Computed values

When Nb<sub>6</sub>FeSb<sub>2</sub> (P-62m) is calculated with AM05, the mean density of states in a window of roughly ±0.2 eV centred on E<sub>F</sub> is 0.738 states/eV per atom.